Calculations on the reaction Ca* + F* + SiBr4(g) → CaBr* + SiFBr3(g) at a top Ca atom (originally bonded to 7 F) on CaF2(111) (1.52 nm² cell) with ωB97M-V//r2SCAN+rVV10 (remark: not checked against measurements) yield a reaction energy of ligand uptake of -0.81 eV.
With r2SCAN + T-matrix and Boltzmann transport, we obtain for Sb on the In site in zinc-blende indium phosphide (space group F-43m, cubic) (+2 charge state, 1 × 10²⁰ defects per cm³, excluding phonon scattering by free carriers) (remark: this method missed its lab check on dopants that give free carriers; the defect's scattering is probably a little low) a phonon thermal conductivity degradation (T = 300 K) of 37 % and a defect contribution to the thermal resistivity at 300 K of 9.1 m K/kW.
Calculations on an adlayer of AlCl on Al-terminated RuAl(100) (1.07 nm² cell) with optB88-vdW//rev-vdW-DF2 (remark: not checked against measurements; at best metastable in rev-vdW-DF2) yield an average E_ads at 11.2 adsorbates/nm², negative for exothermic adsorption of -1.39 eV.
With DD-PBE0, we obtain for oxygen interstitial (O_i) in a-In-Ga-Zn-O with In:Ga:Zn = 4:2:3 (at a site where it rests at charge 0 as a peroxide ion, with O bonded to Ga at 1.96 Å, In at 2.19 Å, and O bonded to In at 2.09 Å, Zn at 2.19 Å, In at 2.64 Å, Fermi level at the conduction band minimum, against ½O2) (remark: a learned potential made the glass; not checked against measurements, and a related check on crystals missed; one site in one model) a ΔEf (charge 0) of 1.23 eV.